DFT results

Within HISS, Mo on Al's site near the interface of amorphous Al2O3 on amorphous InGaZnO4 (0.6 Å into the amorphous Al2O3 from interface 2, at a site bonded to 4 O) (remark: one site in one model; shallow levels aren't counted; includes a wider rearrangement of the stack) is found to have a most stable defect charge state with the Fermi energy at the amorphous InGaZnO4 valence-band edge of 3 e and a most stable charge state when EF lies at the CBM of a-InGaZnO4 of 1 e.